Computed values

compound & space group & method & result \\
\hline
ZrTiZnAl & P4mm & DFT (r2SCAN) & 11 component of the elastic stiffness tensor in Voigt notation 162 GPa; 12 component of the elastic stiffness tensor in Voigt notation 79.9 GPa; 13 component of the elastic stiffness tensor in Voigt notation 89.7 GPa; 33 component of the elastic stiffness tensor in Voigt notation 149 GPa; 44 component of the elastic stiffness tensor in Voigt notation 102 GPa; 66 component of the elastic stiffness tensor in Voigt notation 48.5 GPa \\
Ba4CaMo3O12 & Immm & r2SCAN+U & barium 5p occupation number per atom 5.9; mean energy of the filled barium 5p states measured from the valence band edge -12.49 eV; molybdenum 4d occupation number per atom 3.6; mean energy of the filled molybdenum 4d states measured from the valence band edge -4.86 eV; oxygen 2p occupation number per atom 5.0; mean energy of the filled oxygen 2p states measured from the valence band edge -3.85 eV \\